First-principles data

With HSE06 on r2SCAN geometries, we obtain for an O atom (bonded to 2 In and 1 Ga; 3.89 Å from the defect) at an O vacancy (charge +2; the missing O was bonded to 2 In and 2 Ga; nearest metals Ga at 2.3 Å, In at 2.3 Å, Ga at 2.4 Å, In at 2.6 Å and Ga at 3.4 Å) in amorphous In-Ga oxide (In:Ga = 3:1) (remark: such values missed their lab check; a learned potential made the glass; includes a lasting rearrangement of the glass) a quadrupole coupling C_Q of ¹⁷O of 5.35 MHz.